Calculated properties

Crystal; Space group; System; Functional; Result
tetragonal In3AlP4; I-42m; -; r2SCAN; net magnetic moment μ 0.0 Bohr magnetons per atom
monoclinic KBiO2; C2/c; -; r2SCAN; formation enthalpy -1.5 eV per atom
C14 Laves phase TaFe2; -; -; r2SCAN; B0 194 GPa
tetragonal Ba2NiScPO3; P4/nmm; -; PBEsol; V/N 17 Å^3/atom
tetragonal Ga4GeSb2Te; I-42m; -; G0W0 with spin-orbit coupling; calculated bandgap energy 0.7 eV
orthorhombic ZnGaSbTe; Pmn2_1; -; a fit to the RPA's screening (on r²SCAN's bands); range-separation parameter of the model dielectric function 1.15 Å⁻¹
hexagonal Zr5NiSn3; P6_3/mcm; (21-30) surface, treated as non-magnetic; r2SCAN; surface energy σ 1.6 J m-2
tetragonal MgNi2Si2; I4/mmm; (114) surface, treated as non-magnetic; r2SCAN; surface energy σ 1.4 J m-2